RPBE on rescaled r²SCAN geometries gives a free-standing 0.78 nm thick (110) film of Mo3Si (Pm-3n) (9 atomic layers, both faces Si-terminated) (remark: not checked against measurements) an energy per atom relative to the bulk crystal at 0 K (excess atoms referenced to diamond-structure Si) of 0.340 eV/atom and a 0 K surface excess energy per nominal area with a diamond-cubic silicon reservoir for off-stoichiometric atoms of 1.43 J m-2.